First-principles data

With r²SCAN, we obtain for MgCa4 (0 0 1) (No. 114) (15.4 Å thin film) a workfunction of 2.79 eV.